{"formula": "rhombohedral Co4NiCu2", "sg": "R3m", "xc": "r2SCAN+rVV10", "net spin moment [μ_B/atom]": 1.1}
{"formula": "monoclinic RePtFe2", "sg": "C2/m", "xc": "DFT (PBEsol)", "remark": "not the ground state", "net spin moment [μ_B/atom]": 0.4}
{"formula": "D019 Co3Pt", "case": "(0001) surface plane, film thickness 6.1 Å", "xc": "TASK", "net spin moment [μ_B/atom]": 1.6}
{"formula": "cubic Ta2Co6B", "sg": "Fm-3m", "xc": "PBEsol+SOC", "net spin moment [μ_B/atom]": 0.1}
{"formula": "Fe9Se7S", "sg": "F-43m", "xc": "SOGGA", "remark": "doubtful", "net spin moment [μ_B/atom]": 0.8}
{"formula": "tetragonal YFeGe", "sg": "I4/mmm", "case": "(100) surface plane, film thickness 4.0 Å", "xc": "r2SCAN meta-GGA", "net spin moment [μ_B/atom]": 0.8}
{"formula": "Sr2Ru3O8", "sg": "C2/m", "case": "(110) surface, 16.2 Å film", "xc": "HSE06 hybrid DFT", "net spin moment [μ_B/atom]": 0.4}
{"formula": "ScMnSi", "sg": "P4/nmm", "case": "(100) surface, 9.4 Å film", "xc": "r2SCAN meta-GGA", "net spin moment [μ_B/atom]": 1.0}
{"formula": "triclinic ZnVO3", "sg": "P-1", "xc": "vdW-DF-C09", "net spin moment [μ_B/atom]": 0.2}
{"formula": "Ir2RhCo3", "sg": "P3m1", "xc": "HSE06 hybrid DFT", "net spin moment [μ_B/atom]": 1.1}
{"formula": "CoPtNi3", "sg": "I4mm", "case": "(110) surface, 5.5 Å film", "xc": "HISS", "net spin moment [μ_B/atom]": 1.1}
{"formula": "PtNi5", "sg": "P4/mmm", "xc": "mBEEF", "net spin moment [μ_B/atom]": 0.7}
{"formula": "FeNi6Ga", "sg": "P4/mmm", "xc": "r2SCAN meta-GGA", "net spin moment [μ_B/atom]": 0.8}
{"formula": "triclinic TiAlBr2Cl4", "sg": "P-1", "xc": "DFT (PBEsol)", "net spin moment [μ_B/atom]": 0.1}
{"formula": "cubic TbPtSb", "sg": "F-43m", "xc": "v2-sregTM", "net spin moment [μ_B/atom]": 2.0}
{"formula": "MnCo4Al5", "sg": "P4/mmm", "case": "(110) surface, 8.0 Å film", "xc": "DFT (PBEsol)", "net spin moment [μ_B/atom]": 0.2}